Calculated properties

crystal  space group  system  functional  remark  result
wurtzite gallium nitride  -  B_Ga-V_Ga associate, charge -1, C1 symmetry, local vibrational mode: the highest of 6 found about its light atoms  r²SCAN  -  ω_harm 805 cm⁻¹; harmonic vibrational frequency with the defect's ¹¹B replaced by ¹⁰B 826 cm⁻¹; ν̃_harm (¹⁴N → ¹⁵N at an N 1.59 Å from the defect B) 801 cm⁻¹
HfO2(-111) (monoclinic, hydroxylated, terminal OH 2.3/nm², bridging OH 2.3/nm²)  -  band of the bend of OH bonded to Hf (one mode per cell) at the reacting site before the step O-H* + SiCl4 → O-SiCl3* + HCl, cell area 1.3 nm²  r2SCAN+rVV10  such values missed their lab check in r2SCAN+rVV10  harmonic vibrational wavenumber ν̃ 693 cm⁻¹
a-SiO2 with 4.1 surface OH sites per nm²  -  band of the N-C stretch of CH2 bonded to C and N (mixed with the rock of CH3 bonded to C; C-C stretch of CH3 bonded to C; the 3rd highest in wavenumber of 3 such; one mode per cell) at the reacting site before the step O-H* + O-Hf(NEtMe)3* → (O)2Hf(NEtMe)2* + HNEtMe (earlier: Hf(NEtMe)4 binds at O-H and loses NEtMe as HNEtMe), cell area 1.5 nm²  rev-vdW-DF2  such values missed their lab check in r2SCAN+rVV10; one small patch, and a learned potential made the glass  harmonic vibrational wavenumber ν̃ 862 cm⁻¹
Si0.5Ge0.5(100) in which the dimer Si carries OH and the dimer Ge carries H, alternating sides along the row  -  band of the symmetric N-C stretch of CH3 bonded to N (3 modes per cell) at the reacting site after the step O-H* + Hf(NMe2)4 → O-Hf(NMe2)3* + HNMe2, cell area 1.2 nm²  r2SCAN+rVV10  one random arrangement of the alloy; the product may have lower forms  harmonic freq. (intensity-weighted avg.) 962 cm⁻¹; harmonic wavenumber ν̃ of the deuterated analogue (D instead of H) 835 cm⁻¹
uncovered (110) face of molybdenum  -  band of the in-plane vibration of H bonded to three Mo (mixed with the up-and-down vibration of H bonded to three Mo; the higher in wavenumber of 2 such; one mode per cell) at the reacting site after the step Et* → CH2=CH2* + H* (earlier: Et is adsorbed alone), cell area 1.1 nm²  r2SCAN+rVV10  such values missed their lab check in r2SCAN+rVV10; the product may have lower forms  harmonic vibrational wavenumber ν̃ 856 cm⁻¹; harmonic wavenumber ν̃ of the deuterated analogue (D instead of H) 606 cm⁻¹
(OH + H)/AlN(10-10) at full coverage (one OH atop each surface Al, one H atop each surface N)  -  band of the Al-O stretch of OH bonded to Al (mixed with the bend of OH bonded to Al; motion of the slab's own bonds; 4 modes per cell) at the reacting site before the step O-H* + HfCl4 → O-HfCl3* + HCl, cell area 0.9 nm²  HSE06-D3(BJ)  -  harmonic freq. (intensity-weighted avg.) 795 cm⁻¹
rock-salt magnesium oxide  -  B_Mg-Ti_Mg associate, charge +3, Cs symmetry, local vibrational mode: the 2nd highest of 4  PBEsol at r2SCAN's lattice  its lab check passed, but had no case like this  ω_harm 1135 cm⁻¹
Si(100)-(2×1), with one NH2 and one H on each dimer, and every NH2 on the same side of the row  -  band of the antisymmetric deformation of CH3 bonded to N (mixed with the antisymmetric deformation of CH3 bonded to C; 6 modes per cell) at the reacting site after the step N-H* + Hf(NEtMe)4 → N-Hf(NEtMe)3* + HNEtMe, 1.2 nm² cell  r2SCAN+rVV10  the product may have lower forms  harmonic freq. (intensity-weighted avg.) 1480 cm⁻¹; harmonic wavenumber ν̃ of the deuterated analogue (D instead of H) 1061 cm⁻¹
a-Si3N4 with NH2 and NH surface densities of 4.3 and 4.3 nm⁻²  -  band of the scissor of NH2 bonded to Si (3 modes per cell) at the reacting site before the step N-H* + Hf(NMe2)4 → N-Hf(NMe2)3* + HNMe2, cell area 1.2 nm²  GGA-PBEsol  such values missed their lab check in r2SCAN+rVV10; one small patch, and a learned potential made the glass  harmonic freq. (intensity-weighted avg.) 1472 cm⁻¹
uncovered (111) face of iridium  -  band of the symmetric Si-C stretch of CH3 bonded to Si (one mode per cell) at the reacting site after the step SiHMe3 → SiMe3* + H*, cell area 1.0 nm²  r2SCAN+rVV10  such values missed their lab check in r2SCAN+rVV10; the product may have lower forms  harmonic vibrational wavenumber ν̃ 620 cm⁻¹; harmonic wavenumber ν̃ of the deuterated analogue (D instead of H) 556 cm⁻¹
amorphous Al2O3 with 7.2 OH per nm²  -  band of the bend of OH bonded to three Al (the lower in wavenumber of 2 such; one mode per cell) at the reacting site before the step O-H* + HfCl4 → O-HfCl3* + HCl, 1.1 nm² cell  GGA-PBEsol  such values missed their lab check in r2SCAN+rVV10; one small patch, and a learned potential made the glass; other bonds also changed, which the equation doesn't show  harmonic vibrational wavenumber ν̃ 1182 cm⁻¹
cubic Y2O3  Ia-3  Si on Y's site next to interstitial O, charge -1, C1 symmetry, local vibrational mode: the 2nd highest of 5 found about its light atoms  PBEsol at r2SCAN's lattice  its lab check passed, but had no case like this  ω_harm 860 cm⁻¹
3C-silicon carbide  F-43m, #216  C_Si-H_i associate, 3C polytype, charge +1, C3v symmetry, local vibrational mode: the 2nd highest of 4, 2-fold degenerate  RPBE at r2SCAN's lattice  may lie within the host's longitudinal optical band  harmonic frequency calculated in the 90-atom host supercell with one k-point 1001 cm⁻¹
uncovered (111) face of aluminum  -  band of the Mo-F stretch of F bonded to Al and Mo (the 2nd highest in wavenumber of 3 such; one mode per cell) at the reacting site after the step MoF6 → MoF5* + F*, cell area 1.1 nm²  GGA-PBEsol  such values missed their lab check in r2SCAN+rVV10; the product may have lower forms  harmonic vibrational wavenumber ν̃ 361 cm⁻¹
uncovered (111) face of rhodium  -  band of the antisymmetric Ti-Cl stretch of Cl bonded to Rh and Ti (one mode per cell) at the reacting site after the step TiCl3* → TiCl2* + Cl* (earlier: TiCl4 dissociates at its bond to Cl), cell area 1.0 nm²  r2SCAN+rVV10  such values missed their lab check in r2SCAN+rVV10; the product may have lower forms  harmonic vibrational wavenumber ν̃ 389 cm⁻¹
a-InGaZnO4 with 6.9 surface OH sites per nm²  -  band of the symmetric C-H stretch of CH3 bonded to N (2 modes per cell) at the reacting site before the step O-H* + O-SiMe2(NMe2)* → (O)2SiMe2* + HNMe2 (earlier: SiMe2(NMe2)2 binds at O-H and loses NMe2 as HNMe2), cell area 1.2 nm²  rev-vdW-DF2  such values missed their lab check in r2SCAN+rVV10; one small patch, and a learned potential made the glass  harmonic freq. (intensity-weighted avg.) 2888 cm⁻¹
hydroxylated h-La2O3(0001) (10.0 OH nm⁻²)  -  band of the Hf-O stretch of O bonded to Hf and three La (mixed with the La-O stretch of O bonded to Hf and three La; one mode per cell) at the reacting site before the step O-HfCl3* + H2O → O-HfCl2(OH)* + HCl (earlier: HfCl4 binds at O-H and loses Cl as HCl), cell area 1.2 nm²  rev-vdW-DF2  such values missed their lab check in r2SCAN+rVV10; one of several forms of this termination  harmonic vibrational wavenumber ν̃ 633 cm⁻¹
monoclinic ZrO2  P21/c  N on O's site next to Ti on Zr's site, charge +3, at a 3-fold site of O, C1 symmetry, local vibrational mode: the only one  r²SCAN  its lab check passed, but had no case like this  ω_harm 926 cm⁻¹; harmonic vibrational frequency with the defect's ¹⁴N replaced by ¹⁵N 909 cm⁻¹
zincite (zinc oxide)  -  Na_Zn-S_O associate, charge +3, C1 but nearly Cs symmetry, local vibrational mode: the 5th highest of 6 found about its light atoms, in a phonon gap  r²SCAN  its lab check passed, but had no case like this; further local modes may be missing  ω_harm 313 cm⁻¹; harmonic vibrational wavenumber after ³²S → ³⁴S isotopic substitution at the S atom of the defect 312 cm⁻¹
zinc-blende ZnSe  F-43m, #216  Li_Zn-H_i associate, charge 0, C3v symmetry, local vibrational mode: the 2nd highest of 3, 2-fold degenerate  r²SCAN  the cell may be too small  ω_harm 464 cm⁻¹; harmonic frequency calculated in the 64-atom host supercell with one k-point 468 cm⁻¹; harmonic vibrational frequency of the deuterated defect (H → D) 459 cm⁻¹; harmonic vibrational wavenumber after ⁷Li → ⁶Li substitution of the defect Li atom 496 cm⁻¹
uncovered (0001) face of ruthenium  -  band of the wag of H bonded to Ru and Si (the higher in wavenumber of 2 such; one mode per cell) at the reacting site before the step SiH3* → SiH2* + H* (earlier: SiH4 dissociates at its bond to H), cell area 1.0 nm²  GGA-PBEsol  such values missed their lab check in r2SCAN+rVV10; other bonds also changed, which the equation doesn't show  harmonic vibrational wavenumber ν̃ 352 cm⁻¹